Computed values

zinc-blende ZnSe (F-43m), Cl on Se's site, charge +1, atom: Se with 4 Zn at 2.41 to 2.48 Å, 4.0 Å from the defect; r2SCAN; ground-state partial charge on selenium from Bader analysis: -0.79 e; shift in the QTAIM atomic charge of Se from its value in the defect-free crystal: 0.01 e